First-principles data

DFT-r2SCAN predicts that H at an interstitial site in W (tungsten) (space group Pm$\bar{3}$n) (most stable site, H next to 4 W) has a shortest hydrogen-tungsten distance of 1.88 Å and a distance between the H atom and the closest W site of the perfect lattice of 1.82 Å.